Computed values

Compound  Space group  System  Functional  Remark  Result  measured
BaCaCdAs2  Cmc21  (100) slab, slab thickness = 6.6 Å  r2SCAN  -  E_surf 0.9 J/m2  -
Heusler-type trimanganese silicide  -  -  r2SCAN  -  density of states N(E) averaged over approximately EF ± 0.4 eV 0.622 states/eV per atom; spin polarization near EF -39.10 %; highest spin magnetic moment among all atomic sites 1.696 μB  ordered moment 2 μB (Heusler type, for Mn, Mn I site, approximate)
Cu2ZnSnS4  Pmn21  O substituting for S (site 3 of 3), 1 in 16  r²SCAN50  -  calculated energy of the lowest unoccupied state relative to the highest occupied state 3.846 eV  -
V5Si  Cmmm  (010) slab, slab thickness = 12.2 Å  r2SCAN  -  E_surf 3.1 J/m2  -
molybdenum dioxide  Fm-3m  (111) slab, slab thickness = 8.5 Å  PBEsol  -  highest spin magnetic moment among all atomic sites 1.386 μB  -
Ni2AuSn4  R-3m  In substituting for Au, 1 in 4  HSE06  doubtful  energy of substitution 0.5 eV  -
gadolinium(III) telluride  Pnma  (100) slab, slab thickness = 11.9 Å  TASK  -  highest spin magnetic moment among all atomic sites 6.800 μB  -
ilmenite NiTiO3  R-3  Hf substituting for Ti, 1 in 8  GAM  not the ground state; doubtful: it includes the strain energy of another functional's geometry  energy of substitution -0.9 eV  -
SrLa2  -  (110)-cut slab, thickness ≈ 8 Å, Ca substituted for the outermost Sr  PBEsol  -  density of states N(E) averaged over approximately EF ± 0.2 eV 1.683 states/eV per atom  -
Pd6Ge2S  P-62m  -  PET-OMat-S (machine-learned potential)  -  average volume per atom 15 A^3/atom  -
Sr2Co2O5  Cm  Co-site Mn (Mn_Co) (site 1 of 2), site fraction 1/8  PBEsol  -  energy of substitution -2.2 eV  -
Ta5Nb4Pt  P4/mmm  (110) slab, slab thickness = 9.3 Å  HSE06  -  calculated E_gap 0.0 eV  -